Compound & System & Theory & Remark & Core-level Cu 2p3/2 binding energy (from the Fermi level, calibrated to one measured line) [eV] & Core-level Cu 2p3/2 binding-energy shift (relative to the substrate's own line) [eV] & Initial-state part of the Cu 2p3/2 shift (relative to the substrate's own line) [eV] & Final-state (screening) part of the Cu 2p3/2 shift (relative to the substrate's own line) [eV] \\
\hline
clean Cu(111) surface & surface Cu atom (bonded to H and 9 Cu; level with the adsorbate-free surface's top heavy atom; one of 2 alike) beside the adsorbed product of the step OH* → O* + H* (earlier: OH is adsorbed alone), coverage 1.14 per nm² & r2SCAN ΔSCF on r2SCAN+rVV10 geometries & the product may have lower forms & 932.70 & -0.10 & -0.11 & 0.01 \\